{"formula": "silicon (Si)", "case": "Tl_Si, charge 0, spin 1/2, about C3v symmetry, nucleus: Si with 3 Si at 2.32 to 2.35 Å and 1 Tl at 2.53 Å, 4.14 Å from the atom with the most spin, mean of 3 alike", "xc": "DFT-HSE06", "remark": "probably depends on the cell's size", "spin density integrated over the atom's Voronoi cell [electrons]": 0.025, "integrated p spin density inside the atomic PAW sphere [electrons]": 0.010, "d-orbital spin population in the atom's PAW sphere [electrons]": 0.002}